{"compound": "orthorhombic Mn5Co6Si", "space_group": "Immm, no. 71", "method": "HSE06", "DOS near E_F (about ±0.4 eV) [states/eV per atom]": 0.305, "near-E_F spin polarization [%]": -17.02, "largest local spin magnetic moment μ_spin [μB]": 3.529}
{"compound": "orthorhombic ScPdSi", "space_group": "Pnma, no. 62", "method": "PBEsol", "DOS near E_F (about ±0.4 eV) [states/eV per atom]": 0.637}
{"compound": "HfSnSe2Te2", "space_group": "P-3m1", "method": "r²SCAN+D3(BJ)", "DOS near E_F (about ±0.4 eV) [states/eV per atom]": 0.141}
{"compound": "tetragonal Ru2Al3", "space_group": "I4/mmm, no. 139", "system": "Li_Ru defect, 1 out of 18", "method": "PBEsol", "DOS near E_F (about ±0.4 eV) [states/eV per atom]": 0.316}
{"compound": "Ti2GaC MAX phase", "method": "LDA", "DOS near E_F (about ±0.4 eV) [states/eV per atom]": 0.404}
{"compound": "tetragonal TaVCo", "space_group": "P4/nbm, no. 125", "method": "HSE12", "DOS near E_F (about ±0.4 eV) [states/eV per atom]": 0.560}
{"compound": "orthorhombic TiTaRu2", "space_group": "Cmmm, no. 65", "system": "vanadium atom occupying a Ti lattice site (site 2 of 2), 1 out of 6", "method": "r²SCAN+D3(BJ)", "DOS near E_F (about ±0.4 eV) [states/eV per atom]": 0.803}
{"compound": "orthorhombic Sr5Tl3", "space_group": "Fmmm, no. 69", "system": "V_Tl⁰ defect (10-fold site), cell size N_atoms = 32", "method": "HSEsol", "DOS near E_F (about ±0.4 eV) [states/eV per atom]": 0.889}
{"compound": "tetragonal Co5Pd3", "space_group": "I4/mmm, no. 139", "method": "PBEsol", "DOS near E_F (about ±0.4 eV) [states/eV per atom]": 1.118, "near-E_F spin polarization [%]": -70.47, "largest local spin magnetic moment μ_spin [μB]": 1.851}
{"compound": "triclinic AuSb2S2", "space_group": "P-1, no. 2", "system": "Cd_Au defect, 1 out of 6", "method": "HSE06", "DOS near E_F (about ±0.4 eV) [states/eV per atom]": 0.176}
{"compound": "orthorhombic ZrCoSi", "space_group": "Pnma, no. 62", "system": "Ge_Si defect, 12.5% Ge doping", "method": "r²SCAN+SOC", "DOS near E_F (about ±0.4 eV) [states/eV per atom]": 0.656}
{"compound": "Ti4Ir3", "space_group": "P63/m", "system": "neutral Ir-on-Ti antisite (next to 5 Ir and 7 Ti), 28-atom cell", "method": "r2SCAN", "DOS near E_F (about ±0.4 eV) [states/eV per atom]": 0.618}